DFT results

## [MoO$_{2}$(C$_{2}$O$_{4}$)(H$_{2}$O)$_{2}$](aq), distorted octahedral, singlet, ligand bound by 2 carboxyl O; ligand, in any protonation state: oxalate
ωB97M-V/SMD//B3LYP-D4 with no outer waters results
Wiberg bond order, Mo–carboxyl O (minimum): 0.37
maximum Mo–O(carboxyl) Wiberg bond index (WBI): 0.57
min. Wiberg BO for Mo–O(oxo): 1.81
max WBI(Mo–O$_{oxo}$): 1.85
lowest Mo–O(H2O) WBI: 0.21
maximum Mo–OH₂ Wiberg bond index: 0.35

## Si3Ge (P-4m2) with P on 12.5% of the Ge sites (1.5×10²¹ cm⁻³), ordered alloy, periodic array of neutral dopants, at the undoped r2SCAN lattice, no spin-orbit coupling
LAK on r²SCAN geometries results
remark: not checked against measurements
number of free electrons per dopant atom: 1

## low-density amorphous InGaZnO$_{4}$ (5.53 g/cm³), Zn atom (neighbours O at 1.89, 1.94, 2.07, 2.19 and 2.37 Å; nearest metal Ga at 2.92 Å; 3.93 Å from the defect) at interstitial H (charge 0; as H on metal; nearest metals Zn at 1.7 Å, Zn at 1.8 Å, Ga at 3.1 Å, Zn at 3.4 Å and Ga at 3.6 Å)
HSE06 on r²SCAN geometries results
remark: a learned potential made the glass; the structure isn't a minimum in HSE06; the isotropic part lacks core polarization; this form is never the stable one in HSE06
⁶⁷Zn Fermi contact coupling constant: -12.6 MHz
zinc-67 principal hyperfine parameter A of smallest magnitude: -10.5 MHz
zinc-67 principal hyperfine parameter A of intermediate magnitude: -12.4 MHz
principal ⁶⁷Zn hyperfine coupling constant of largest magnitude: -14.9 MHz

## atomic H adlayer on Al-terminated NiAl(100), simulation cell of 1.0 nm² in the surface plane
harmonic free energies on rev-vdW-DF2 results
remark: not checked against measurements; rough, and ignores reactions
equilibrium surface coverage at 200 °C under 10 Pa of H$_{2}$: 1.0 per nm²
equilibrium surface coverage at 300 °C under 10 Pa of H$_{2}$: 0.0 per nm²
equilibrium surface coverage at 400 °C under 10 Pa of H$_{2}$: 0.0 per nm²

## Hf$_{0.5}$Zr$_{0.5}$O$_{2}$:Sm (Pca2₁, 6.25% cation-site substitution, 1.56% of O sites vacant for charge balance), at zero stress, one Hf$_{15}$Zr$_{15}$Sm$_{2}$O$_{63}$ SQS realization, spatially uniform switching, roles of polar and spacer layers exchanged
r²SCAN+rVV10 results
remark: not checked against measurements
ferroelectric switching barrier: 49.3 meV per formula unit
ΔE(reversed − initial), same dopant site occupancy: 21.1 meV per formula unit
half the switched polarization along c: 48.0 μC/cm2

## CH$_{3}$CH$_{2}$CH$_{3}$* → CH$_{3}$CH$_{2}$CH$_{2}$* + H* on the Mo/Si-terminated (110) surface of tetragonal MoSi$_{2}$
rev-vdW-DF2 results
remark: this method missed its lab check
activation barrier relative to the adsorbed reactant: 1.00 eV
E$_{TS}$ − E(gas-phase reactant): 0.51 eV

## reaction PtF$_{6}$(gas) + 5/6 Si$_{3}$H$_{8}$(gas) ⟶ PtSi(solid) + 3/2 SiF$_{4}$(gas) + 10/3 H$_{2}$(gas)
ωB97M-V with measured sublimation enthalpies and rev-vdW-DF2's formation energy of the solid results
remark: this method missed its lab check
ΔH(298 K) of reaction: -21.06 eV

## Ta$_{4}$N$_{3}$ (I4/mmm, #139), Al at an interstitial site ($\mathrm{Al_{i}}$), alloy with ordered site occupancies
r2SCAN results
Bader charge on Al: 0.86 e
magnetic moment on the Al atom: 0.0 μB
V$_{rel}$: 14.3 Å3
nearest Al–Ta separation: 2.35 Å

## O vacancy with added H near the interface of SiO2 on the polar faces of 4H-SiC, in a-SiO$_{2}$ 0.9 Å from interface 1, the Si-face 4H-SiC(0001)/a-SiO$_{2}$ interface
HISS results
remark: one site in one model; shallow levels aren't counted; the passivant doesn't stay bonded at the defect
stable charge state in the p-type limit (E$_{F}$ at the top of the 4H-SiC valence band): 1 e
q(E$_{F}$ = E$_{C}$), 4H-SiC: -1 e

## CaPt2 (P63/mmc), r2SCAN structure
PBEsol results
average Fermi velocity: 3.83 ×10⁵ m/s

## 3C-SiC (F-43m), Te on C's site, charge +2, no free-carrier scattering, 1e20 defects/cm³
HSE06 (partly with r²SCAN force constants) + T-matrix and Boltzmann transport results
remark: the same calculation in r2SCAN missed its lab check on dopants that give free carriers; the defect's scattering is probably a little low; may not be converged in the phonon mesh
reduction in lattice thermal conductivity at 300 K: 67 %
increase in inverse thermal conductivity at 300 K: 3.7 m K/kW

## amorphous indium gallium zinc oxide with an atomic ratio of In:Ga:Zn = 2:1:1, Zn atom (bonded to 3 O; to 4 O without the defect; 1.80 Å from the defect) at an O vacancy (charge 0; the missing O was bonded to 1 In, 1 Ga and 2 Zn; nearest metals In at 1.5 Å, Ga at 1.8 Å, Zn at 1.8 Å, Zn at 2.8 Å and Ga at 3.7 Å)
r2SCAN results
remark: such values missed their lab check; a learned potential made the glass
⁶⁷Zn quadrupole coupling constant (C_Q): -18.5 MHz
asymmetry parameter η of the electric field gradient tensor: 0.88

## O$_{2}$ interstitial in amorphous In-Zn oxide with a cation ratio of In:Zn = 1:3, site next to a void, relaxing at q = 0 to triplet O$_{2}$ with no O–metal bonds
HSE06 (relaxed in HSE06) results
remark: a learned potential made the glass; not checked against measurements, and a related check on crystals missed; one site in one model
trap depth E$_{c}$ − E$_{t}$ (0/2-): 0.35 eV
trap depth E$_{c}$ − E$_{t}$ (0/-): 0.30 eV
trap depth E$_{c}$ − E$_{t}$ (-/2-): 0.40 eV

## Σ57 (445)[1-10] symmetric tilt grain boundary in CsCl-type RuAl
r2SCAN results
remark: not checked against measurements
grain boundary formation energy: 1.638 J/m^2
V$_{xs}$/A: 0.33 Å

## amorphous indium gallium zinc oxide with an atomic ratio of In:Ga:Zn = 2:1:2, O atom (bonded to 1 In and 2 Ga; 2.62 Å from the defect) at interstitial H (charge -1; as H on metal; nearest metals Ga at 1.7 Å, Ga at 1.8 Å, In at 2.7 Å, Zn at 3.0 Å and Ga at 3.3 Å)
LAK on r²SCAN geometries results
remark: such values missed their lab check; a learned potential made the glass; usually not the lowest form at this charge
¹⁷O quadrupolar coupling constant C_Q: 4.01 MHz

## (101) surface of α-cristobalite SiO$_{2}$ with 4.9 Q³ silanols/nm², band of the antisymmetric N-H stretch of NH2 bonded to Hf (one mode per cell) at the reacting site after the step O-HfCl3* + NH3 → O-HfCl2(NH2)* + HCl (earlier: HfCl4 binds at O-H and loses Cl as HCl), lateral cell size 1.6 nm²
rev-vdW-DF2 results
remark: such values missed their lab check in r2SCAN+rVV10; the product may have lower forms
harmonic frequency ω: 3460 cm-1